Simulation summary

Task: estimate the ωB97X-D3(BJ) result for the gas-phase ligand exchange Rh(CH2CHCH2)(CO)2 + In(CH3)3 → Rh(CH3)(CO)2 + In(CH2CHCH2)(CH3)2.
Answer: entropy of reaction at 298 K and 1 bar 27.6 J/(mol K) and zero-point energy correction to the reaction enthalpy -3.5 kJ mol⁻¹

Q: What does LAK on r²SCAN geometries give for an O atom (bonded to 1 In and 2 Ga at 1.84 to 2.07 Å) in In-Ga-O in the amorphous phase (In:Ga at. ratio 1:5) (sample 7, generated by quenching, no defect introduced) (remark: such values missed their lab check; a learned potential made the glass)?
A: The C_Q(¹⁷O) is 4.32 MHz.